Calculations on Te substituting for Se (Te_Se) in wurtzite CdSe with DD-RSH-CAM yield a distance between Te and its nearest neighbor Se in the +2 charge state of 2.60 Å and a Te off-site displacement, q = +2 of 0.78 Å.